Computed values

crystal & symmetry & theory & formation energy [eV/atom] \\
\hline
Cs$_{2}$HPO$_{4}$·2H$_{2}$O & P2$_{1}$/c & r²SCAN & -1.72 \\